SiC (No. 194)
functional: DFT (PBEsol)
density of states within about 0.2 eV of the Fermi level: 0.123 states/eV per atom
energy relative to the Cm structure: 443.7 meV/atom

Hf3Ni3GeSi2 (P-62m), at 12 GPa
functional: SCAN
density of states within about 0.2 eV of the Fermi level: 0.405 states/eV per atom

Pd3Ga (Pm-3m)
functional: DFT (PBE)
density of states within about 0.2 eV of the Fermi level: 0.903 states/eV per atom
mean Fermi velocity: 3.140 10⁵ m/s

rock-salt HfN
functional: DFT (PBEsol)
density of states within about 0.2 eV of the Fermi level: 0.300 states/eV per atom
mean Fermi velocity: 11.01 10⁵ m/s